{"compound": "Ca2CdAsP", "space_group": "Cmc21", "method": "DFT-r2SCAN", "atomic volume [Å³/atom]": 24.7}
{"compound": "NaLiS", "space_group": "P-62m", "method": "DFT-r2SCAN", "atomic volume [Å³/atom]": 17.2}
{"compound": "TiRhPd2", "space_group": "P4/mmm", "method": "DFT-r2SCAN", "atomic volume [Å³/atom]": 14.5}
{"compound": "NbSiB", "space_group": "Cmcm", "method": "r2SCAN+rVV10", "atomic volume [Å³/atom]": 12.4}